DFT results

[DFT-PBEsol] hexagonal hafnium diboride, neutral V_Hf defect, +1.6% biaxial (0001) strain, 24-atom supercell, Hf-rich conditions: defect formation enthalpy ΔHf = 5.9 eV
[MACE-MPA-0 (machine-learned potential)] SnGeO4 [Pmn21], neutral V_Ge defect, 24 atoms per supercell, pure elements as reference: defect formation enthalpy ΔHf = 10.4 eV
[DFT-PBE] Li2AuGe [F-43m], neutral Au_Li defect (next to 4 Ge and 4 Li), 32 atoms per supercell, pure elements as reference: defect formation enthalpy ΔHf = 0.9 eV
[DFT-PBE] monoclinic zinc tungsten oxide, neutral W_i defect, 24 atoms per supercell, pure elements as reference (remark: doubtful: it includes the strain energy of another functional's geometry): defect formation enthalpy ΔHf = 4.4 eV
[MACE-MPA-0 (machine-learned potential)] Sn2S3Se [P3m1], neutral Se-on-S antisite (site 3 of 6), 36-atom cell, from the pure elements (remark: doubtful: it includes the strain energy of another functional's geometry): defect formation enthalpy ΔHf = 0.1 eV
[PBE+D3(BJ)] SmSI-type hafnium chloronitride, neutral Li_i defect, (0001) biaxial strain ε = +1.6% (indexed on the ordered crystal's axes), 24 atoms per cell, elemental reference states: defect formation enthalpy ΔHf = -0.9 eV
[DFT-PBE] wurtzite aluminium nitride, neutral Al_i defect, 36-atom host supercell, Al-rich regime: defect formation enthalpy ΔHf = 9.8 eV
[r2SCAN+rVV10] HfSn3O8 [C222], neutral V_Sn defect (site 1 of 2), 36 atoms per supercell, pure elements as reference (remark: doubtful: it includes the strain energy of another functional's geometry): defect formation enthalpy ΔHf = 13.2 eV